Simulation summary

HSE06 gives oxygen on the phosphorus site in zinc blende aluminum phosphide (net charge +1, off-centre O in the optimised geometry) a distance from O to Al (the 3 nearest Al among the neighbors of O and of its starting site) of 1.93 Å, a stretching force constant between O and Al (the 3 nearest Al among the neighbors of O and of its starting site) of 3.3 eV/Å², a distance from O to Al (the 4th nearest Al among the neighbors of O and of its starting site) of 3.44 Å and a stretching force constant between O and Al (the 4th nearest Al among the neighbors of O and of its starting site) of -0.7 eV/Å².